r2SCAN+rVV10 gives a surface O atom (bonded to H and 2 Al, and to Hf of the adsorbate; donating an H bond to O; 1.3 Å below the adsorbate-free surface's top heavy atom) beside intact adsorbed HfI4 on amorphous Al2O3 surface with OH at an areal density of 7.2 nm⁻² (coverage 0.90 × 10¹⁴ cm⁻²) (remark: one small patch, and a learned potential made the glass; the surface is metastable, as it has a lower form; a bond of the surface opens) a bond length d(O-H) of 1.00 Å, a shortest O–Al bond length of 1.89 Å, a maximum O–Al bond length of 1.92 Å, an O–Hf bond length to the adsorbate of 2.42 Å and a hydrogen-bond distance from the donated H to the O acceptor of 1.77 Å.
r2SCAN+rVV10 gives a surface O atom (bonded to H and Si, and to Al of the adsorbate; donating an H bond to O; 0.1 Å below the adsorbate-free surface's top heavy atom) beside the adsorbed product of the step Al-O-H* + Hf(NMe2)4 → Al-O-Hf(NMe2)3* + HNMe2 (earlier: AlMe3 monomer binds at O-H and loses Me as CH4, then H2O replaces the grafted group's Me with OH, releasing CH4 (twice)) on α-cristobalite SiO2(101) with 4.9 Q³ silanols/nm² (coverage 0.61 × 10¹⁴ cm⁻²) (remark: the product may have lower forms) a bond length d(O-H) of 0.99 Å, a bond length d(O-Si) of 1.70 Å, an O–Al bond length to the adsorbate of 1.92 Å and a hydrogen-bond distance from the donated H to the O acceptor of 2.08 Å.
r2SCAN+rVV10 gives an O atom (in Cl2HHfO; bonded to H and Hf, and to Hf of the surface; accepting an H bond from O) of the adsorbed product of the step O-HfCl3* + H2O → O-HfCl2(OH)* + HCl (earlier: HfCl4 binds at O-H and loses Cl as HCl) on amorphous HfO2 with 6.7 OH per nm² (coverage 0.84 per nm²) (remark: one small patch, and a learned potential made the glass; the product may have lower forms) a bond length d(O-H) of 0.97 Å, a bond length d(O-Hf) of 2.14 Å, an adsorbate–substrate bond distance d(O–Hf) of 2.25 Å, a r(H···A) as hydrogen-bond acceptor from O–H of 2.06 Å and a z − z(top heavy atom of the adsorbate-free surface) of -1.8 Å.